First-principles data

gadolinium niobate (GdNbO4) (P2/c, no. 13)
functional: mTASK
total magnetic moment per atom: 1.17 μB/atom

FeCo8Ni3 (P-31m), (10-10) surface, 11.1 Å film
functional: r²SCAN+rVV10
total magnetic moment per atom: 1.67 μB/atom

FeMnBaAs2 (I-4m2, no. 119)
functional: DFT (r2SCAN)
total magnetic moment per atom: 1.38 μB/atom

FeMnTi2 (Fm-3m, no. 225)
functional: DFT (r2SCAN)
remark: doubtful
total magnetic moment per atom: 0.14 μB/atom

Mn2Ti3ZrSc2P4 (Cm, no. 8)
functional: DFT (r2SCAN)
remark: doubtful
total magnetic moment per atom: 0.34 μB/atom

RuNi5 (Pmmn), (010) surface, 15.0 Å film
functional: HISS
total magnetic moment per atom: 1.10 μB/atom

perovskite VGdO3, (100) surface, 5.6 Å thick
functional: DFT (r2SCAN)
remark: not the ground state
total magnetic moment per atom: 1.80 μB/atom

Rh3Cr2 (I4/mmm, no. 139), (101) surface, 7.8 Å thick
functional: DFT (r2SCAN)
remark: doubtful
total magnetic moment per atom: 0.41 μB/atom